Calculated properties

Task: estimate the DFT-r2SCAN result for the 193Ir Mössbauer spectrum of Ba2Ir2GaSn3 (Cm).
Answer: mean isomer shift against Ir metal 0.04 mm/s

Q: What does r2SCAN+rVV10 give for KBeMnTe3 (Cmcm, No. 63)?
A: The magnetisation is 0.28 T and the spin polarisation at Fermi level is 94 %.

Q: What does DFT-r2SCAN give for Cs2NaPu3O12 (R-3m, No. 166)?
A: The volume is 18.2 Å³ per atom.

Task: estimate the DFT-r2SCAN result for Ag2Au9Sb (P4/mmm).
Answer: electrons per atom (filled shells, Ag 4d) 9.9, band centre from the Fermi level (filled shells, Ag 4d) -4.56 eV, electrons per atom (filled shells, Au 5d) 9.8, band centre from the Fermi level (filled shells, Au 5d) -4.34 eV, electrons per atom (filled shells, Sb 5s) 1.9 and band centre from the Fermi level (filled shells, Sb 5s) -9.32 eV

Q: What does DFT-r2SCAN give for δ-Pd2Al3?
A: The absorption of a small sphere in water (400 to 700 nm) is 21 μm²/μm³ and the absorption of a small sphere in water (700 to 1350 nm) is 8.4 μm²/μm³.

Task: estimate the DFT-r2SCAN result for face-centered cubic Pr.
Answer: mean Bader charge (Pr) 0.03 e

Q: What does DFT-HSE06 give for Er2YbS4 (Pnma, No. 62) (remark: 4f levels left out)?
A: The calculated band gap is 0.92 eV.

Q: What does r2SCAN+U give for bartelkeite (PbFeGe3O7(OH)2·H2O)?
A: The bulk modulus is 103 GPa.

Q: What does r2SCAN+rVV10 give for BaLaCuS3 (Cmcm, No. 63)?
A: The shear modulus is 21.2 GPa, the Young's modulus is 56.2 GPa, the Poisson ratio is 0.32, the density is 4.87 g/cm³, the hydrostatic bulk modulus is 52.8 GPa and the universal anisotropy index is 5.2.

Task: estimate the r2SCAN+rVV10 result for NbTe4I (P2_1/c, No. 14).
Answer: electrons per atom (filled shells, Nb 4d) 4.4, electrons per atom (filled shells, Te 5s) 1.9, band centre from the valence band top (filled shells, Te 5s) -10.85 eV, electrons per atom (filled shells, Te 5p) 4.0, band centre from the valence band top (filled shells, Te 5p) -2.61 eV and electrons per atom (filled shells, I 5p) 5.4

Q: What does r2SCAN+rVV10 give for RbAcTiS4 (P2_1/m, No. 11)?
A: The nearest neighbours (Ti–S) is 2.24 Å, the nearest neighbours (Ac–S) is 2.99 Å and the nearest neighbours (Rb–S) is 3.38 Å.

Task: estimate the DFT-r2SCAN result for SrMg2Cu9 (P6_3/mmc, No. 194).
Answer: quadrupole coupling size (Mg) 0.451 MHz and highest NQR line (Mg) 0.135 MHz

Task: estimate the DFT-r2SCAN result for Fe2Co2NiIrAl2 (P-4m2).
Answer: interband ε2 (0.5 eV) 51, interband ε2 (0.75 eV) 26, interband ε2 (1 eV) 15, interband ε2 (1.25 eV) 11, interband ε2 (1.5 eV) 12 and interband ε2 (2 eV) 24

Task: estimate the r2SCAN+rVV10 result for Zn3SbBr3 (Pm, No. 6).
Answer: hole mass (along b) 0.12 m_e, hole mass (at 18° from [10−1]) 1.9 m_e and hole mass (at 19° from [101]) 2.2 m_e

Task: estimate the r2SCAN+U result for CaPuGe2O7 (C2, No. 5).
Answer: mean Bader basin volume (Ca) 12.7 Å³, mean Bader basin volume (Pu) 16.9 Å³, mean Bader basin volume (Ge) 7.8 Å³ and mean Bader basin volume (O) 16.3 Å³

Task: estimate the DFT-r2SCAN result for SrGe2P2 (P42mc).
Answer: calculated least direct gap 0.86 eV